r²SCAN predicts that CrKRbCsF6 in F-43m (remark: doubtful: the cell and its end members may not have kept one structure) has a Cs2KCrF6–Rb2KCrF6 mixing energy (Fm-3m endmembers as reference) of 2.124 meV/atom.